DFT results

Calculations on Ge at an interstitial site in hexagonal Ta2AlC (#194) with r2SCAN (remark: not checked against measurements) yield a solution energy of Ge relative to bulk Ge of 2.53 eV.

With r2SCAN, we obtain for Bi on Mg's site in MgAl2O4 spinel (Fd-3m) a nearest-neighbour Bi–O distance, charge state +3 of 2.00 Å, an off-centre displacement of the Bi atom at charge +3 of 0.01 Å, a nearest-neighbour Bi–O distance, charge state 0 of 2.13 Å, an off-centre displacement of the Bi atom at charge 0 of 0.32 Å, a nearest-neighbour Bi–O distance, charge state -1 of 2.16 Å and an off-centre displacement of the Bi atom at charge -1 of 0.43 Å.

With PBEsol, we obtain for an uncharged 180° domain wall in an NbOI2-type monolayer of NbOClBr (Cl and Br on alternate bridges, with the metals paired across Cl) (started within a pair of chains, two walls per 4 cells) (remark: not checked against measurements; the wall may be at a saddle, and functionals differ widely) a σ_DW (negative if stripe domains are more stable) of 1.00 meV/Å, a wall width (steepest-slope definition, between rows) of 3.1 Å and a max. polar off-centering between DWs divided by the monodomain value of 1.

With HSE06, we obtain for vacancy-mediated In diffusion on the Al sublattice in zinc-blende AlAs (path: the lowest for long-range travel, charge -3) (remark: not checked against measurements) a barrier height for migration of 1.94 eV.

Calculations on a V_O–NH complex near the a-SiO2/β-Ga2O3(-201) interface (1.0 Å into the β-Ga2O3 from interface 1) with HISS (remark: one site in one model; the passivant doesn't stay bonded at the defect; the same calculation in HSE06 missed its lab check) yield a (+1/0) defect level above E_V of β-Ga2O3 of 2.09 eV.

With PBEsol, we obtain for wurtzite ZnO with Na on 8.33% of the cation sites and Al on 8.33% of the cation sites (stress-free, one quasi-random Zn40Na4Al4O48 cell, uniform polarization reversal through the layered hexagonal structure) (remark: not checked against measurements) a polarization switching barrier of 78.0 meV per formula unit, an energy offset of the reversed-polarization state from the starting state, without dopant migration of 3.1 meV per formula unit and a switched charge density along c divided by two (P_s) of 84.2 μC/cm².

With LAK on r2SCAN geometries, we obtain for a Ga atom (bonded to 5 O; 3.67 Å from the defect) at an O vacancy (charge +2; the missing O was bonded to 2 Ga and 1 Zn; nearest metals Ga at 2.0 Å, Ga at 2.3 Å, Zn at 2.5 Å, Ga at 3.1 Å and Ga at 3.4 Å) in gallium zinc oxide (amorphous, 2 Ga per 1 Zn) (remark: such values missed their lab check; a learned potential made the glass; includes a lasting rearrangement of the glass) a NQCC C_Q for Ga-71 of -11.1 MHz.

With PBEsol on r2SCAN+rVV10 geometries, we obtain for a shorted capacitor of polar (Pca21) Hf0.5Zr0.5O2 (001) between Cu(111) electrodes (8 cation planes thick, ordered alloy, fcc Cu strained to fit the film, abrupt single-domain model, polarization counted from cubic fluorite) (remark: the same calculation in HSE06 missed its lab check) an electron barrier Φ_e at the interface with positive bound polarization charge of 2.42 eV and a p-type Schottky barrier with polarisation pointing towards the interface of 1.63 eV.

Calculations on Ti diffusion along the Σ5 (001) twist GB in fcc Al with RPBE (remark: the same calculation in r2SCAN missed its lab check) yield a segregation energy relative to the most stable site in bulk Al (negative = favourable) of -0.21 eV.

With TASK, we obtain for N vacancy close to the GaN(1-100)/Si3N4 interface (4.4 Å into the GaN from interface 2, at a site bonded to 4 Ga) (remark: one site in one model; the same calculation in HSE06 missed its lab check) an energy of the +1/0 transition level relative to the valence-band edge of GaN of 2.60 eV and an energy of the 0/-1 transition level relative to the valence-band edge of GaN of 2.66 eV.

Calculations on a single Co atom adsorbed on Rh(110) with transition-state theory on RPBE with PBEsol's prefactor (remark: the same calculation in r2SCAN+rVV10 missed its lab check on barriers) yield a site-to-site jump frequency per path along the second-easiest direction at 25 °C of 3.6e-08 s⁻¹, a site-to-site jump frequency per path along the second-easiest direction at 100 °C of 0.00034 s⁻¹, a site-to-site jump frequency per path along the second-easiest direction at 250 °C of 12 s⁻¹ and a site-to-site jump frequency per path along the second-easiest direction at 400 °C of 3800 s⁻¹.

With r2SCAN, we obtain for an H atom (of a hydroxyl; nearest O at 0.971 and 2.13 Å; its O has In at 2.25 Å (which has 5 O), In at 2.29 Å (6 O), In at 2.32 Å (6 O)) at interstitial H (charge +1; as a hydroxyl; nearest metals Zn at 2.4 Å, In at 2.6 Å, Zn at 2.8 Å, In at 2.9 Å and In at 2.9 Å) in indium zinc oxide (amorphous, 2 In per 1 Zn) (remark: such values missed their lab check, which had only other elements; a learned potential made the glass) a nuclear quadrupole coupling constant C_Q of ²H of 0.279 MHz and an EFG tensor asymmetry of 0.08.